First-principles data

Compound	Case	Theory	Remark	Activation energy Ea referenced to the adsorbed state [eV]	Transition-state energy relative to the separated reactants [eV]
amorphous SiO2 with 4.1 OH per nm²	reaction O-H* + Ru(EtCp)(NC4H4) → O-Ru(EtCp)* + pyrrole (Ru(EtCp)(NC4H4) = (ethylcyclopentadienyl)(pyrrolyl)ruthenium), 1.45 nm² cell	HSE06-D3(BJ)//r²SCAN+rVV10	r2SCAN+rVV10 missed its lab check on barriers; a lower path may exist; one patch of a glass that a learned potential made; the slab has a lower form	1.23	-0.40